crystal  space group  theory  remark  ΔH_f [eV/atom]
Nb3MoC2N2  Pmm2  r2SCAN+SOC  doubtful: it includes the strain energy of another functional's geometry  -0.73
Ga7P2As4Sb  R3m  PBEsol  -  -0.28
BaIr  R-3m  HSE06  -  -0.20
lanthanum fluoroselenide  P63mc  SevenNet-0 (machine-learned potential)  -  -2.90
ScTaN2O  Ima2  r2SCAN  -  -2.10
HfNb3P4  Pm-3m  HSE06  -  -0.86
KRb2Cu3As2  R-3m  r2SCAN+D3(BJ)-ATM  -  -0.34
LiAg2Al3Te6  P31m  HSE06  -  -0.48
Ti5Nb  P-62m  PBEsol  -  0.06
MgCdSe2  P-4m2  HSE06  doubtful: it includes the strain energy of another functional's geometry  -1.08
B4AsP3  P-43m  r2SCAN  -  -0.38
potassium aurate(III)  C2/m  PBEsol  -  -0.83
Nb3Ru4Cu  I4/mmm  MS-B86bl  doubtful: it includes the strain energy of another functional's geometry  -0.26
Mg4LaSi3  P4/mmm  r2SCAN  -  -0.37
Cs2InP  Amm2  revTPSS  -  -0.25
Ba5Sb2OS  P4/mmm  MACE-MPA-0 (machine-learned potential)  -  -1.59
InAlTe2  R-3m  HSE06  doubtful: it includes the strain energy of another functional's geometry  -0.35
Cd2Si2As3N  C2  r2SCAN  -  -0.24
Pb4CGe3  Amm2  PBEsol  -  0.47
Pb3WO6  C2/m  OFR2  -  -1.61
MgZn4Se5  R-3m  PBEsol  -  -0.57
BiSbSe2Te  Cm  r2SCAN+D3(BJ)  -  -0.31
YZr2N3  P-3m1  MACE-MPA-0 (machine-learned potential)  -  -1.76
Ta2TiSi2C5  P3m1  PBEsol  -  -0.04